Calculated properties

crystal  space group  case  theory  remark  cell volume per atom [Å³/atom]
Ni₅GeSn  P4/mmm  -  r2SCAN+rVV10  -  12.8
FrPtF6  R-3m  -1% biaxial strain in the (0001) plane  PET-MAD-S 1.6 (machine-learned potential)  doubtful: it relaxed to a cell whose proportions differ from the given one's by over 8%  18.3
GeSi5C2  Amm2  at 1.5 GPa  PBEsol  -  14.8
YHfP₂  R3̄m  -  PBEsol  -  19.4
LaCo₂Ge₂  I4/mmm  -  LDA+U  -  16.2
MgZnO₂  P4/nmm  at p = 2 GPa  rMS-RPBEl  -  9.8
AgCd₂InS₄  I4̄2m  at p = 1.5 GPa  HSE06  -  24.6
MgCd₂Sn₂Se₅  R3m  -  HISS  -  24.1